Formula	Space group	Functional	Result
alpha-vanadium pentoxide	-	r2SCAN+rVV10	electron effective mass along a 1.7 m_0; b-axis electron effective mass 3.7 m_0; electron effective mass along c 5.7 m_0
NaGdAs2O7	C2	DFT (r2SCAN)	conduction-band effective mass at 4° from [10−1] 0.43 m_0; conduction-band effective mass at 24° from [101] 0.55 m_0; b-axis electron effective mass 0.60 m_0